Computed values

At the GGA-PBEsol level, interstitial C segregated to the RuAl(110)/TiN(111) interface with N termination of the TiN (1 solute per 1.64 nm², 13:21 surface unit cell match, twist angle 11.3°, TiN strain 1.7% and -1.2%) (remark: not checked against measurements; an idealized interface, with no sites tried inside the TiN) shows a segregation energy for the energetically preferred site, interstitial solute in bulk RuAl as reference (negative = stable segregation) of -0.33 eV.